Simulation summary

- Sr3GaAlSi2 (Imm2): r²SCAN number of electrons in occupied 4s states per Ga atom 1.2, Ga 4s-band center vs. EF (occupied states) -6.93 eV, number of electrons in occupied 4p states per Ga atom 2.7, Ga 4p-band center vs. EF (occupied states) -2.65 eV, number of electrons in occupied 3p states per Al atom 2.5, Al 3p-band center vs. EF (occupied states) -2.82 eV
- Sr2RhIrGa4 (Amm2, no. 38): r²SCAN (remark: metallic, and in good metals electrons carry most of the heat) B/G 2.10, longitudinal wave velocity 3.79 km/s, transverse sound velocity 2.04 km/s, mean sound velocity vm 2.28 km/s, θ_Debye 245 K, minimum lattice thermal conductivity 0.57 W/(m·K)